Simulation summary

Crystal  Space group  Case  Functional  Remark  Result
cubic La6AlCrO2  Fm-3m  -  WC  -  net magnetization 0.42 μB per atom
ZnInAlTe4  I-4  Zr substituting for In, 1 in 5  DFT (PBEsol)  -  substitution energy 0.37 eV
Hf3Ti5Si8  Pm  Ge substituting for Si (site 4 of 8), 1 in 16  PET-MAD-S 1.6 (machine-learned potential)  -  substitution energy 0.43 eV
D024 TiPd3  P63/mmc  Sb_{Pd} (site 2 of 2), sublattice concentration 1/36  hybrid DFT (HSE06)  -  electronic DOS in a window of about ±0.4 eV centered on the Fermi energy 0.461 states/eV per atom
monoclinic Pb7SnS6Se2  P2/m  neutral V_{Se}, 32-site supercell  hybrid DFT (HSE06)  -  computed largest eigenvalue gap in the neighborhood of the Fermi level 0.303 eV; computed occupied-unoccupied gap 0.303 eV
trigonal TiMo3S4Se4  P3m1  Br_{S} (site 1 of 4), sublattice concentration 1/16  PET-OMat-S (machine-learned potential)  doubtful: it includes the strain energy of another functional's geometry  substitution energy 0.91 eV
monoclinic Ru2Ag3Cu3  C2/m  -  DFT (PBEsol)  -  V/N 13.9 Å3/atom
tetragonal LiAgMoO4  I-4  -  r2SCAN+rVV10  -  V/N 15.3 Å3/atom